Computed values

- isolated neutral Se–Bi atom pair, lowest-energy state found, zero impact parameter, as a function of c.m. collision energy: scalar-relativistic ωB97M-V (remark: not checked against measurements) closest-approach distance at 300 eV 0.960 Å, closest-approach distance at 1000 eV 0.712 Å, closest-approach distance at 3000 eV 0.518 Å
- isolated neutral K–Tc atom pair, lowest-energy state found, zero impact parameter, as a function of c.m. collision energy: scalar-relativistic ωB97M-V (remark: not checked against measurements) closest-approach distance at 1000 eV 0.567 Å, closest-approach distance at 3000 eV 0.3883 Å
- isolated neutral C–Tc atom pair, lowest-energy state found, zero impact parameter, as a function of c.m. collision energy: scalar-relativistic ωB97M-V (remark: not checked against measurements) closest-approach distance at 1 eV 1.247 Å, closest-approach distance at 3 eV 1.211 Å, closest-approach distance at 10 eV 1.123 Å, closest-approach distance at 30 eV 0.989 Å, closest-approach distance at 100 eV 0.801 Å, closest-approach distance at 300 eV 0.605 Å
- an isolated pair of neutral He and Hf atoms, lowest electronic state found, head-on collision, by centre-of-mass energy: scalar-relativistic CCSD(T) (remark: not checked against measurements; lacks spin-orbit coupling, which matters here) closest-approach distance at 1 eV 1.738 Å, closest-approach distance at 3 eV 1.452 Å, closest-approach distance at 10 eV 1.179 Å, closest-approach distance at 30 eV 0.925 Å, closest-approach distance at 100 eV 0.661 Å